Simulation summary

formula & space group & system & functional & remark & result & observed \\
\hline
4Hb-tantalum diselenide & #194 & -1.6% uniaxial strain along [11-20] & r2SCAN+D3(BJ) & - & unit cell dimension c 25.28 Å; theoretical density 8.647 g/cc; mean distance to the closest neighbouring atom 2.584 Å; shortest Se–X distance (X in the first shell) 2.582 Å; maximum first-shell bond length around selenium 2.600 Å; average lateral strain 0.321 % & unstrained TaSe2 (4Hb, P63/mmc): a = 3.46, c = 25.188 Å; unstrained TaSe2 (α): density = 8.6 g/cm³ \\
TaV2C2 & R-3m & -0.8% biaxial strain in the (11-20) plane & r2SCAN & - & unit cell dimension c 20.87 Å; theoretical density 9.287 g/cc; mean distance to the closest neighbouring atom 2.051 Å; shortest V–X distance (X in the first shell) 2.013 Å; maximum first-shell bond length around vanadium 2.024 Å; out-of-plane strain normal to (11-20) 0.443 % & - \\
MnFe2Pt2Ni5 & P4/mmm & +1% uniaxial strain along [100] & PBEsol & - & unit cell dimension c 17.43 Å; theoretical density 11.86 g/cc; mean distance to the closest neighbouring atom 2.505 Å; shortest Fe–X distance (X in the first shell) 2.470 Å; maximum first-shell bond length around iron 2.625 Å; average lateral strain -0.305 % & - \\
Ag6SeO6 & #148 & -1% biaxial strain in the (11-20) plane & r2SCAN & - & unit cell dimension c 6.417 Å; theoretical density 7.723 g/cc; mean distance to the closest neighbouring atom 1.994 Å; shortest O–X distance (X in the first shell) 1.837 Å; maximum first-shell bond length around oxygen 1.838 Å; out-of-plane strain normal to (11-20) 1.266 % & - \\
Nb7Co6 mu phase & - & +1% uniaxial strain along [1-100] & r2SCAN & - & unit cell dimension c 25.76 Å; theoretical density 9.067 g/cc; mean distance to the closest neighbouring atom 2.527 Å; shortest Nb–X distance (X in the first shell) 2.498 Å; maximum first-shell bond length around niobium 3.170 Å; average lateral strain -0.257 % & - \\
NiAs-type magnesium telluride & - & -1% uniaxial strain along [11-20] & HSE06 & - & unit cell dimension c 6.839 Å; theoretical density 4.870 g/cc; mean distance to the closest neighbouring atom 2.953 Å; shortest Te–X distance (X in the first shell) 2.953 Å; maximum first-shell bond length around tellurium 2.970 Å; average lateral strain 0.238 % & unstrained MgTe (wurtzite, P63mc): density = 3.85 g/cm³ \\
Mg4ZnGa & #123 & -1.5% uniaxial strain along [100] & r2SCAN & doubtful & unit cell dimension c 11.14 Å & - \\
In5CN4 & #87 & +2.25% biaxial strain in the (110) plane & r2SCAN & - & unit cell dimension c 4.791 Å; theoretical density 8.040 g/cc; mean distance to the closest neighbouring atom 2.302 Å; shortest C–X distance (X in the first shell) 2.325 Å; maximum first-shell bond length around carbon 2.396 Å; out-of-plane strain normal to (110) -1.710 % & - \\